Calculated properties

* C-for-Si substitution at the Σ9 (221)[1-10] STGB of fluorite-structured CoSi<sub>2</sub>, 2.36 solutes per nm² of boundary: r2SCAN meta-GGA nearest-neighbour C–Co spacing (minimum) 1.96 Å, nearest-neighbour C–Si spacing (minimum) 2.01 Å, Bader charge on the carbon solute -1.54 e, expansion normal to the boundary relative to the clean boundary -0.16 Å